Calculated properties

| Crystal | Symmetry | System | Functional | Remark | Result |
|---|---|---|---|---|---|
| low-density amorphous structure of InGaZnO4 at 5.24 grams per cubic centimetre | - | O atom (neighbours Zn at 2.00 Å (which has 3 O), In at 2.19 Å (6 O), In at 2.30 Å (5 O), In at 2.41 Å (5 O); 2.95 Å from the defect) at an O vacancy (charge +1; the missing O was bonded to 1 In and 2 Zn; nearest metals Zn at 2.1 Å, Zn at 2.2 Å, In at 2.2 Å, Zn at 3.5 Å and In at 5.0 Å) | HSE06 on r²SCAN geometries | not checked against measurements; a learned potential made the glass; this form is never the stable one in HSE06 | isotropic ¹⁷O hyperfine constant a_iso -128 MHz; ¹⁷O hyperfine principal value (smallest in magnitude) -114 MHz; intermediate-magnitude principal value of the ¹⁷O hyperfine tensor -115 MHz; ¹⁷O hyperfine tensor eigenvalue of greatest magnitude -156 MHz |
| BLaNi4 | P6/mmm | r2SCAN-relaxed structure | LAK + Boltzmann transport with a constant mean free path | the same calculation in r2SCAN missed its lab check; so anisotropic that a polycrystal's value can lie far from the mean | Hall carrier density at 295 K from the absolute value of the average Hall coefficient 2.03 ×10²² cm⁻³; Hall mobility at 295 K divided by the mean free path in nm 1.82 cm2/V·s |
| second intermediate in the aqueous cleavage of the Si-N bond of Si(OH)3-NHSi(OH)3 (a cluster model of silicon nitride) by water | - | 3 further explicit waters, in pure water, associative path; at this point: adduct | ωB97M-V/SMD//B3LYP-D4 | - | Wiberg index of the scissile Si–N bond to the leaving group 0.36; intrinsic atomic orbital (IAO) charge on the Si center 1.86 e; IAO charge q(N) of the leaving atom -0.97 e |
| bare Ru(0001) surface | - | Hf atom (in C10H10ClHf; bonded to 10 C and Cl, and to 3 Ru of the surface) of reacted HfCp2Cl2 (split into C10H10ClHf (on Ru) and Cl (on Ru)), coverage = 0.99/nm2 | r²SCAN ΔSCF on r²SCAN+rVV10 geometries | not checked against measurements; other products may be lower; less sure for a transition metal in a compound | core-level Hf 4f7/2 binding-energy shift (relative to Hf bonded to 2 Cl and 10 C in gaseous HfCp2Cl2, after adding the adsorbate-free surface's work function) -1.50 eV; initial-state part of the Hf 4f7/2 shift (relative to Hf bonded to 2 Cl and 10 C in gaseous HfCp2Cl2, after adding the adsorbate-free surface's work function) 0.90 eV; final-state (screening) part of the Hf 4f7/2 shift (relative to Hf bonded to 2 Cl and 10 C in gaseous HfCp2Cl2, after adding the adsorbate-free surface's work function) -2.40 eV |
| gallium(III) nitride | - | vacancy–fluorine complex (V_Ga–F_N), charge 0, spin 1/2, about C1 symmetry, nucleus: Ga with 4 N at 1.93 to 1.95 Å, 1.93 Å from the atom with the most spin | DD-PBE0 on HSE06 geometries | the isotropic part lacks core polarization | ⁶⁹Ga isotropic hyperfine coupling -93.1 MHz; b(⁶⁹Ga) (axial hf term, A∥ = a + 2b) 3.68 MHz |
| hydrogenated amorphous silicon nitride (SiN:H) with 20% H (modelled as Si44N62H26) | - | one CH4 molecule, at one cell's lowest site, centred 2.72 Å from the nearest atom of the undisturbed glass, closest contact H to H 2.21 Å | rev-vdW-DF2 on r²SCAN+rVV10 geometries | not checked against measurements; the glass is a bond-switching model | solution energy E_sol (gas-phase reference, negative = bound) -0.45 eV |
| TiN(100) (clean surface) | - | inhibitor layer of 1,3-dimethylimidazol-2-ylidene (bound by IMe → C5H7N2* + ½ H2), 1.78 nm² of surface per supercell | r²SCAN+rVV10 | this method missed its lab check on layers' densities and losses | saturated surface coverage, with filling stopped when sites run out or the energy gain per further molecule is more than 0.5 eV below that of the first 3.4 molecules per nm² |
| CNH adsorbed on the Ni (111) facet | - | - | RPBE//rev-vdW-DF2 | the same calculation in rev-vdW-DF2 missed its lab check | energy of formation from CH4(g), NH3(g) and H2(g) 2.20 eV |